Simulation summary

HfF4 (amorphous), reaction Hf* + 4 F* + 3 C2H6(g) → Hf vacancy + HfF(C2H5)3(g) + 3 HF(g) at a top Hf atom (originally bonded to 6 F), 1.39 nm² surface cell / r²SCAN+rVV10 (remark: this method missed its lab check on which materials etch; one site of one small amorphous model) / overall energy of reaction per atom etched: 10.46 eV
pristine bixbyite In2O3(111) surface, reaction In* + 3 iPrOH(g) → In vacancy holding 3 H + In(OiPr)3(g) at a top In atom (originally bonded to 5 O), 1.78 nm² surface cell / rev-vdW-DF2//r²SCAN+rVV10 (remark: r2SCAN+rVV10 missed its lab check on which materials etch) / overall energy of reaction per atom etched: 1.20 eV
bulk solid phase of CoCl2 (space group R-3m), etch reaction CoCl2(s) + H(Me2amd)(g) → CoCl(Me2amd)(g) + HCl(g) (Me2amd = N,N'-dimethylacetamidinate) / rev-vdW-DF2//r²SCAN+rVV10 (remark: only r2SCAN+rVV10 has a lab check's verdict) / overall energy of reaction per atom etched: 1.96 eV
CdF2(111) slab, reaction Cd* + 2 F* + SiCl4(g) → Cd vacancy + CdFCl(g) + SiFCl3(g) at a top Cd atom (originally bonded to 7 F), 1.50 nm² surface cell / HSE06-D3(BJ)//r²SCAN+rVV10 (remark: r2SCAN+rVV10 missed its lab check on which materials etch) / overall energy of reaction per atom etched: 2.85 eV
chlorinated m-HfO2(-111) with 9.2 Cl/nm², reaction Hf* + 4 Cl* + 3 HNMe2(g) → Hf vacancy + HfCl(NMe2)3(g) + 3 HCl(g) at a top Hf atom (originally bonded to 4 O and 3 Cl), 1.31 nm² surface cell / HSE06-D3(BJ)//r²SCAN+rVV10 (remark: r2SCAN+rVV10 missed its lab check on which materials etch; includes the strain of a crowded layer; may include a rearrangement of the surface) / overall energy of reaction per atom etched: 4.56 eV
fluorinated monoclinic HfO2(-111), with 18.3 F per nm², reaction Hf* + 4 F* + 2 Ga(NMe2)3(g) → Hf vacancy + HfF2(NMe2)2(g) + 2 GaF(NMe2)2(g) at a top Hf atom (originally bonded to already come out onto the surface, 6.3 Å from its site, and has 6 F), in a rebuilt form of the surface, 1.31 nm² cell / HSE06-D3(BJ)//r²SCAN+rVV10 (remark: r2SCAN+rVV10 missed its lab check on which materials etch; the surface has many rebuilt forms, and lower ones may exist; the surface is metastable, as it has a lower form) / overall energy of reaction per atom etched: 3.41 eV
fluorinated monoclinic ZrO2(-111), with 18.0 F per nm², reaction Zr* + 4 F* + Sn(acac)2(g) → Zr vacancy + ZrF3(acac)(g) + SnF(acac)(g) at a top Zr atom (originally bonded to already come out onto the surface, 6.4 Å from its site, and has 6 F), in a rebuilt form of the surface, 1.33 nm² cell / ωB97M-V//r²SCAN+rVV10 (remark: r2SCAN+rVV10 missed its lab check on which materials etch; the surface has many rebuilt forms, and lower ones may exist; the surface is metastable, as it has a lower form) / overall energy of reaction per atom etched: 2.09 eV
fluorine-passivated β-Ga2O3(010) with 11.6 fluorine atoms per nm², reaction Ga* + 3 F* + 2 NMe3(g) → Ga vacancy + GaF3(NMe3)2(g) at a top Ga atom (originally bonded to 3 F and 2 O), 1.37 nm² surface cell / ωB97M-V//r²SCAN+rVV10 (remark: not checked against measurements; the surface is metastable, as it has a lower form) / overall energy of reaction per atom etched: 1.83 eV
InF3(01-12) slab, reaction In* + 3 F* + 2 Si(CH3)3(OCH3)(g) → In vacancy + InF(OCH3)2(g) + 2 SiF(CH3)3(g) at a top In atom (originally bonded to 6 F), 1.17 nm² surface cell / RPBE//r²SCAN+rVV10 (remark: r2SCAN+rVV10 missed its lab check on which materials etch) / overall energy of reaction per atom etched: 2.80 eV
bulk solid phase of ZrF4 (space group C2/c), etch reaction ZrF4(s) + 4 Hhfac(g) → Zr(hfac)4(g) + 4 HF(g) / r²SCAN+rVV10 / overall energy of reaction per atom etched: 1.99 eV
surface-fluorinated α-Al2O3(0001), 15.3 F nm⁻², reaction Al* + 3 F* + PMe3(g) → Al vacancy + AlF3(PMe3)(g) at a top Al atom (originally bonded to 3 O and 3 F), 1.37 nm² surface cell / ωB97M-V//r²SCAN+rVV10 (remark: not checked against measurements) / overall energy of reaction per atom etched: 3.14 eV
beta-ZrF4 (100), reaction Zr* + 4 F* + H(Me2amd)(g) → Zr vacancy + ZrF3(Me2amd)(g) + HF(g) (Me2amd = N,N'-dimethylacetamidinate) at a top Zr atom (originally bonded to 6 F), 1.54 nm² surface cell / HSE06-D3(BJ)//r²SCAN+rVV10 (remark: r2SCAN+rVV10 missed its lab check on which materials etch) / overall energy of reaction per atom etched: 3.33 eV